Computed values

Task: estimate the PET-MAD-S 1.6 (machine-learned potential) result for Zr2S (P-3m1).
Answer: elastic constant C44 72.84 GPa, Poisson's ratio (Hill average) 0.308, longitudinal speed of sound in a polycrystal 5.987 km/s, transverse speed of sound in a polycrystal 3.152 km/s and elastic Debye temperature 384.5 K

Task: estimate the r²SCAN result for rhombohedral KNaSrCaBr$_6$ (R3, rhombohedral).
Answer: elastic constant C44 10.21 GPa, highest zone-centre vibration of the computed cell 190.0 cm⁻¹, energy of mixing from KNaSr2Br6 and KNaCa2Br6 in the R3 structure 2.787 meV/atom, Poisson's ratio (Hill average) 0.336, longitudinal speed of sound in a polycrystal 3.135 km/s and transverse speed of sound in a polycrystal 1.557 km/s

Q: What does PET-OMat-S (machine-learned potential) give for tetragonal ZrNiSi (I4/mmm, tetragonal)?
A: The elastic constant C44 is 96.75 GPa, the Poisson's ratio (Hill average) is 0.252, the longitudinal speed of sound in a polycrystal is 6.601 km/s, the transverse speed of sound in a polycrystal is 3.802 km/s and the elastic Debye temperature is 507.1 K.

Task: estimate the EAM (force field) result for Pt4NiAu (P4/mmm).
Answer: elastic constant C44 53.76 GPa, Poisson's ratio (Hill average) 0.398, longitudinal speed of sound in a polycrystal 3.779 km/s, transverse speed of sound in a polycrystal 1.554 km/s and elastic Debye temperature 214.0 K

Q: What does MACE-MPA-0 (machine-learned potential) give for Fe5Co2Pt2Ni (P4mm)?
A: The elastic constant C44 is 115.7 GPa, the Poisson's ratio (Hill average) is 0.329, the longitudinal speed of sound in a polycrystal is 5.150 km/s, the transverse speed of sound in a polycrystal is 2.597 km/s and the elastic Debye temperature is 371.9 K.

Q: What does PET-OMAD-S (machine-learned potential) give for hexagonal RuAl$_6$Si$_2$ (P-62m, hexagonal)?
A: The elastic constant C44 is 25.79 GPa, the Poisson's ratio (Hill average) is 0.338, the longitudinal speed of sound in a polycrystal is 6.327 km/s, the transverse speed of sound in a polycrystal is 3.133 km/s and the elastic Debye temperature is 418.3 K.

Task: estimate the MACE-MPA-0 (machine-learned potential) result for hexagonal Ba$_2$LaAg$_6$ (P6/mmm, hexagonal).
Answer: elastic constant C44 14.71 GPa, Poisson's ratio (Hill average) 0.323, longitudinal speed of sound in a polycrystal 2.762 km/s, transverse speed of sound in a polycrystal 1.411 km/s and elastic Debye temperature 154.0 K

Q: What does SevenNet-l3i5 (machine-learned potential) give for MgFeNi2C (P4/mmm)?
A: The elastic constant C44 is 34.46 GPa, the Poisson's ratio (Hill average) is 0.330, the longitudinal speed of sound in a polycrystal is 6.090 km/s, the transverse speed of sound in a polycrystal is 3.069 km/s and the elastic Debye temperature is 455.0 K.

Task: estimate the SevenNet-0 (machine-learned potential) result for rhombohedral Ba$_2$AuP (R3m, rhombohedral).
Answer: elastic constant C44 12.10 GPa, Poisson's ratio (Hill average) 0.281, longitudinal speed of sound in a polycrystal 2.627 km/s, transverse speed of sound in a polycrystal 1.451 km/s and elastic Debye temperature 142.1 K

Q: What does MACE-MPA-0 (machine-learned potential) give for rhombohedral Cs$_3$K$_2$LiBi$_2$ (R-3m, rhombohedral)?
A: The elastic constant C44 is 3.94 GPa, the highest zone-centre vibration of the computed cell is 401.0 cm⁻¹, the Poisson's ratio (Hill average) is 0.291, the longitudinal speed of sound in a polycrystal is 2.140 km/s, the transverse speed of sound in a polycrystal is 1.162 km/s and the elastic Debye temperature is 109.0 K.

Q: What does PET-MAD-S 1.6 (machine-learned potential) give for Ba7Sr4Ca (P-3m1)?
A: The elastic constant C44 is 3.71 GPa, the Poisson's ratio (Hill average) is 0.301, the longitudinal speed of sound in a polycrystal is 2.028 km/s, the transverse speed of sound in a polycrystal is 1.081 km/s and the elastic Debye temperature is 92.53 K.

Q: What does PET-OMat-S (machine-learned potential) give for rhombohedral BaPt$_3$ (R-3m, rhombohedral)?
A: The elastic constant C44 is 2.09 GPa and the Poisson's ratio (Hill average) is 0.348.

Task: estimate the SevenNet-l3i5 (machine-learned potential) result for tetragonal Cr$_4$Ga (I4/m, tetragonal).
Answer: elastic constant C44 34.33 GPa, Poisson's ratio (Hill average) 0.397, longitudinal speed of sound in a polycrystal 5.436 km/s, transverse speed of sound in a polycrystal 2.252 km/s and elastic Debye temperature 328.4 K

Task: estimate the MACE-MPA-0 (machine-learned potential) result for tetragonal Mg$_4$In$_2$N (I4$_1$/amd, tetragonal).
Answer: elastic constant C44 36.45 GPa, Poisson's ratio (Hill average) 0.270, longitudinal speed of sound in a polycrystal 4.772 km/s, transverse speed of sound in a polycrystal 2.677 km/s and elastic Debye temperature 337.4 K

Task: estimate the PET-MAD-S 1.6+D3(BJ) (machine-learned potential) result for rhombohedral Po$_3$Bi$_2$ (R-3m, rhombohedral).
Answer: elastic constant C44 25.92 GPa and Poisson's ratio (Hill average) 0.334

Task: estimate the MACE-MPA-0 (machine-learned potential) result for MnGa3 (P42/mnm).
Answer: elastic constant C44 58.01 GPa, Poisson's ratio (Hill average) 0.279, longitudinal speed of sound in a polycrystal 4.680 km/s, transverse speed of sound in a polycrystal 2.592 km/s and elastic Debye temperature 336.3 K

Q: What does GGA-PBEsol give for K3Na3Bi2 (P3m1)?
A: The elastic constant C44 is 6.38 GPa, the Poisson's ratio (Hill average) is 0.261, the longitudinal speed of sound in a polycrystal is 2.729 km/s, the transverse speed of sound in a polycrystal is 1.552 km/s and the elastic Debye temperature is 154.4 K.

Q: What does PET-OMat-S (machine-learned potential) give for tetragonal ZrRhPdAl (I-4m2, tetragonal)?
A: The elastic constant C44 is 57.18 GPa and the Poisson's ratio (Hill average) is 0.431.

Q: What does rVV10 give for monoclinic Sr$_2$SCl$_2$ (C2/m, monoclinic)?
A: The elastic constant C44 is 9.40 GPa and the Poisson's ratio (Hill average) is 0.278.

Q: What does MACE-MPA-0 (machine-learned potential) give for tetragonal Cd$_2$Hg$_2$SeTe$_3$ (P-4m2, tetragonal)?
A: The elastic constant C44 is 19.15 GPa and the Poisson's ratio (Hill average) is 0.333.

Task: estimate the SevenNet-l3i5 (machine-learned potential) result for Nb4W5Mo (P4/mmm).
Answer: elastic constant C44 53.49 GPa, Poisson's ratio (Hill average) 0.394, longitudinal speed of sound in a polycrystal 4.840 km/s, transverse speed of sound in a polycrystal 2.028 km/s and elastic Debye temperature 266.4 K

Task: estimate the GGA-PBEsol result for NaRhF6 (Fm-3m, No. 225).
Answer: elastic constant C44 2.62 GPa, largest spin moment on one atom 1.029 μB, Poisson's ratio (Hill average) 0.343, longitudinal speed of sound in a polycrystal 3.285 km/s, transverse speed of sound in a polycrystal 1.605 km/s and elastic Debye temperature 204.8 K

Q: What does SevenNet-0+D3(BJ) (machine-learned potential) give for trigonal GaTeSiAs (P3m1, trigonal) (remark: doubtful: it relaxed to a cell whose proportions differ from the given one's by over 8%)?
A: The elastic constant C44 is 4.88 GPa and the Poisson's ratio (Hill average) is 0.362.

Q: What does PET-OMat-S (machine-learned potential) give for hexagonal Ta$_3$Se$_4$ (P6$_3$/m, hexagonal)?
A: The elastic constant C44 is 59.81 GPa, the Poisson's ratio (Hill average) is 0.255, the longitudinal speed of sound in a polycrystal is 3.800 km/s, the transverse speed of sound in a polycrystal is 2.178 km/s and the elastic Debye temperature is 257.1 K.

Q: What does PET-OMat-S (machine-learned potential) give for tetragonal MnFeGa (I4mm, tetragonal)?
A: The elastic constant C44 is 118.3 GPa, the Poisson's ratio (Hill average) is 0.217, the longitudinal speed of sound in a polycrystal is 5.295 km/s, the transverse speed of sound in a polycrystal is 3.183 km/s and the elastic Debye temperature is 462.0 K.

Task: estimate the Stillinger-Weber (force field) result for Zn8Se4Te3S (R3m).
Answer: elastic constant C44 29.55 GPa, highest zone-centre vibration of the computed cell 405.5 cm⁻¹, energy of mixing from Zn2SeTe and Zn2SeS in the R3m structure 10.55 meV/atom, Poisson's ratio (Hill average) 0.315, longitudinal speed of sound in a polycrystal 4.890 km/s and transverse speed of sound in a polycrystal 2.540 km/s

Task: estimate the MACE-MPA-0 (machine-learned potential) result for BaPdSiGe2 (I4mm, No. 107).
Answer: elastic constant C44 36.92 GPa, Poisson's ratio (Hill average) 0.293, longitudinal speed of sound in a polycrystal 4.087 km/s, transverse speed of sound in a polycrystal 2.210 km/s and elastic Debye temperature 263.4 K

Task: estimate the SevenNet-0 (machine-learned potential) result for Hf2RuGe2 (P4/mbm).
Answer: elastic constant C44 57.04 GPa, Poisson's ratio (Hill average) 0.398, longitudinal speed of sound in a polycrystal 4.397 km/s, transverse speed of sound in a polycrystal 1.813 km/s and elastic Debye temperature 236.1 K

Q: What does r²SCAN give for tetragonal NaMg$_2$AlS$_4$ (I-42m, tetragonal)?
A: The elastic constant C44 is 30.25 GPa, the Poisson's ratio (Hill average) is 0.352, the longitudinal speed of sound in a polycrystal is 5.929 km/s, the transverse speed of sound in a polycrystal is 2.831 km/s and the elastic Debye temperature is 334.7 K.

Task: estimate the PET-MAD-S 1.6 (machine-learned potential) result for CaPdPtGe2 (P4/nmm).
Answer: elastic constant C44 24.74 GPa, Poisson's ratio (Hill average) 0.392, longitudinal speed of sound in a polycrystal 3.752 km/s, transverse speed of sound in a polycrystal 1.582 km/s and elastic Debye temperature 199.8 K

Task: estimate the MACE-MPA-0 (machine-learned potential) result for tetragonal Nb$_2$Ni (I4/mcm, tetragonal).
Answer: elastic constant C44 56.98 GPa, Poisson's ratio (Hill average) 0.386, longitudinal speed of sound in a polycrystal 5.535 km/s, transverse speed of sound in a polycrystal 2.384 km/s and elastic Debye temperature 318.3 K

Q: What does PET-OMAD-S+D3(BJ) (machine-learned potential) give for MgHgSi2P4 (I-4)?
A: The elastic constant C44 is 46.66 GPa, the Poisson's ratio (Hill average) is 0.321, the longitudinal speed of sound in a polycrystal is 5.603 km/s, the transverse speed of sound in a polycrystal is 2.879 km/s and the elastic Debye temperature is 352.6 K.